Computed values

crystal; symmetry; theory; compression modulus [GPa]
Ga2Pd2Mg; P4/mbm; r²SCAN; 125
C20H20I3N4O2Re; P-1; r2SCAN+rVV10; 10
Al3PdSr; I4mm; r²SCAN; 74
La3GeTe2; Immm; r2SCAN+rVV10; 60
NaMnAs; P4/nmm; r²SCAN; 40
Pd5AlP; P4/mmm; r²SCAN; 185
NiPdAg; P4/nmm; r²SCAN; 151
AgPt2Mg; P4/mmm; r²SCAN; 160
Y8As3S4; C2/m; r²SCAN; 84
CeLiGe2; Pnma; r²SCAN; 57
Ca3N2; R-3c; r²SCAN; 77
EuN3O9; P21/c; r2SCAN+rVV10; 24
Cs3AlO3; P21/c; r²SCAN; 25
Nb3Ru4Cu; I4/mmm; r²SCAN; 245
Mg2Cu2Ga3; C2/m; r²SCAN; 82
SnCuGd3S7; P63; r²SCAN; 62